Calculated properties

[r²SCAN] cubic NpAl₃ (Pm-3m, no. 221): enthalpy of formation = -0.35 eV/atom
[r²SCAN] triclinic CuTi₇(CO₃)₁₆ (P-1, no. 2): enthalpy of formation = -1.83 eV/atom